First-principles data

When Mg on Ga's site next to Te on P's site in zinc-blende GaP (space group F-43m) is calculated with r2SCAN meta-GGA, the lowest energy found relative to the nearest pair (charge 0, 4.52 Å apart) is 0.18 eV.

When Si on Ga's site next to Si on Ga's site in zinc-blende GaAs (space group F-43m) is calculated with r2SCAN meta-GGA, the lowest energy found relative to the nearest pair (charge +2, 5.67 Å apart) is -0.11 eV.

We ran r2SCAN meta-GGA on the carbon-vacancy pair (C_O–V_O) in monoclinic ZrO2 and found that its lowest energy found relative to the nearest pair (charge 0, 4.75 Å apart) is 1.02 eV and its lowest energy found relative to the nearest pair (charge 0, 4.85 Å apart) is 1.16 eV.

When the calcium-tantalum pair (Ca_Hf–Ta_Hf) in monoclinic HfO2 (space group P21/c) is calculated with r2SCAN meta-GGA, the lowest energy found relative to the nearest pair (charge -1, 4.54 Å apart) is 0.28 eV.

When the fluorine-gallium pair (F_O–Ga_Mg) in rocksalt MgO is calculated with r2SCAN meta-GGA, the lowest energy found relative to the nearest pair (charge +2, 3.64 Å apart) is -0.26 eV and the lowest energy found relative to the nearest pair (charge +2, 4.7 Å apart) is -0.27 eV.

We ran r2SCAN meta-GGA on the carbon-carbon pair (C_N–C_Si) in beta-Si3N4 and found that its lowest energy found relative to the nearest pair (charge -1, 3.11 Å apart) is 1.26 eV, its lowest energy found relative to the nearest pair (charge -1, 3.3 Å apart) is 1.16 eV, its lowest energy found relative to the nearest pair (charge -1, 3.38 Å apart) is 1.13 eV and its lowest energy found relative to the nearest pair (charge -1, 3.58 Å apart) is 1.09 eV.

We ran r2SCAN meta-GGA on the bismuth-gallium pair (Bi_Si–Ga_Si) in diamond cubic Si (space group Fd-3m) and found that its lowest energy found relative to the nearest pair (charge 0, 3.85 Å apart) is 0.34 eV, its lowest energy found relative to the nearest pair (charge 0, 4.52 Å apart) is 0.35 eV and its lowest energy found relative to the nearest pair (charge 0, 5.45 Å apart) is 0.41 eV.

When the fluorine-magnesium pair (F_O–Mg_Al) in rhombohedral LaAlO3 (space group R-3c) is calculated with r2SCAN meta-GGA, the lowest energy found relative to the nearest pair (charge 0, 4.14 Å apart) is 0.27 eV, the lowest energy found relative to the nearest pair (charge 0, 4.34 Å apart) is 0.26 eV and the lowest energy found relative to the nearest pair (charge 0, 4.35 Å apart) is 0.26 eV.